## Cr3Hf2ZrN6 in Amm2, +4.5% shear strain between [010] and [100]
r²SCAN results
net magnetic moment μ: 0.69 μ_B/atom

## CuFeSeTe in Pmm2
GGA-PBE results
net magnetic moment μ: 0.00 μ_B/atom

## TiPO3, sheet
GGA-PBE results
net magnetic moment μ: 0.18 μ_B/atom

## SrFe2P4O14 in P-1, spins alternating (001) planes
HSEsol results
net magnetic moment μ: 0.00 μ_B/atom

## Mn3SSe2 in C2/m, +4.5% biaxial strain in the (010) plane
LDA results
net magnetic moment μ: 0.00 μ_B/atom

## Ta4VCr2N7 in C2/m
vdW-DF-cx results
remark: doubtful
net magnetic moment μ: 0.21 μ_B/atom

## ZnMnSe2 in R3m, keeping the CdMnSe2 lattice
GGA-PBE results
net magnetic moment μ: 1.25 μ_B/atom

## Co5NiSi3 in Amm2
LDA results
net magnetic moment μ: 0.31 μ_B/atom

## Sr2MnP2O9 in P2_1/m
PBE+U results
net magnetic moment μ: 0.21 μ_B/atom

## MnFe7 in Cmmm
RPBE results
remark: doubtful
net magnetic moment μ: 1.45 μ_B/atom

## cubic perovskite BaPaO3
AM05 results
net magnetic moment μ: 0.20 μ_B/atom

## Cr3NaN in P-4m2
GGA-PBE results
net magnetic moment μ: 0.00 μ_B/atom

## Co2PtAl2 in I4/mmm, keeping the Co2CuAl2 lattice
GGA-PBE results
net magnetic moment μ: 0.44 μ_B/atom

## FePt2NiSi2 in R-3m
GGA-PBE results
net magnetic moment μ: 0.52 μ_B/atom

## Zr2VTiSe8, sheet
GGA-PBEsol results
net magnetic moment μ: 0.09 μ_B/atom

## NaFeS2O8 in P-3m1
PBE+U results
net magnetic moment μ: 0.00 μ_B/atom